We ran MACE-MPA-0 (machine-learned potential) on tetragonal Mn3V2Ta (space group P4/mmm, no. 123) and found that its elastic tensor component C44 is 64.55 GPa, its Poisson's ratio (Voigt–Reuss–Hill average) is 0.345, its speed of sound (longitudinal, polycrystalline) is 6.122 km s⁻¹, its polycrystalline transverse sound velocity is 2.976 km s⁻¹ and its Debye temperature derived from elastic moduli is 425.2 K.
We ran r²SCAN on tetragonal Mn4HfP2 (space group P4_2/mnm, no. 136) and found that its lowest ω_opt(Γ) (< 0 if imaginary) is 87.42 1/cm.
When a neutral P vacancy (site 4 of 5) in In3Al3P5Sb (space group Cm) (36-atom cell) is calculated with GGA-PBEsol (remark: doubtful), the total spin moment ms of the cell is 0.204 μB and the maximum site-projected spin moment is 0.019 μB.
When a neutral sulfur-site vacancy (VS) in gunningite (H2ZnSO5) (36-atom supercell) is calculated with optB88-vdW, the total spin moment ms of the cell is 6 μB and the maximum site-projected spin moment is 1.483 μB.
We ran OFR2 on tungsten substituting for titanium (WTi) (site 2 of 2) in rhombohedral Ti4ZrN2 (space group R-3m, no. 166) (1 in every 16 substituted) and found that its density of states within about 0.4 eV of the Fermi energy is 0.881 states/eV per atom.
When trigonal RhSrO6I (space group P312, no. 149) is calculated with MACE-MPA-0 (machine-learned potential), the lowest ω_opt(Γ) (< 0 if imaginary) is 111.0 1/cm.
We ran GGA-PBEsol on the (100) face of monoclinic Mo2Sb3 (space group C2/m, no. 12) (11.8 Å thick film) and found that its density of states within about 0.2 eV of the Fermi energy is 0.545 states/eV per atom.
We ran HISS on the (100) surface of K2CuVSe4 (space group Fddd) (4.2 Å film) and found that its electron affinity (EA) is 3.5 eV.
When the (010) surface of Pt7Cu5 (space group C2/m) (8.1 Å film) is calculated with HSE, the E_vac − EF is 4.9 eV.
When tetragonal PdPt3Ni4Ge2Ti2 (space group I4mm, no. 107) is calculated with GGA-PBEsol (remark: doubtful: the cell and its end members may not have kept one structure), the energy of mixing ΔE_mix (reference states: Pd2Ni2GeTi and Pt2Ni2GeTi, both in space group P4mm) is -18.71 meV per atom.
We ran HISS on rhombohedral neodymium oxide fluoride and found that its maximum site-projected spin moment is 2.888 μB.
When a neutral native selenium interstitial (Se(i)) in rhombohedral Cd5PbSe6 (space group R3, no. 146) (24-atom supercell) is calculated with r²SCAN, the computed maximum bandgap in the neighbourhood of the Fermi energy is 0.990 eV and the computed ε(lowest unoccupied) − ε(highest occupied) is 0.990 eV.
When the (11-20) face of rhombohedral Al3CuTi4 (space group R3m, no. 160) (4.3 Å thick film) is calculated with HSE (remark: doubtful: it includes the strain energy of another functional's geometry), the surface energy per unit area is 1.7 J/m2.
When a neutral oxygen-site vacancy (VO) (site 2 of 4) in monoclinic U2CaSrO8 (space group P2/m, no. 10) (24-atom supercell) is calculated with GGA-PBEsol (remark: doubtful), the maximum site-projected spin moment is 0.808 μB.
When the (10-11) face of rhombohedral In4PdPt2 (space group R-3m, no. 166) (3.6 Å thick film) is calculated with GGA-PBEsol, the E_vac − EF is 4.1 eV.
We ran rVV10 on monoclinic MoZrTi2Se3S5 (space group Cm, no. 8) and found that its volume is 21 Å³/atom.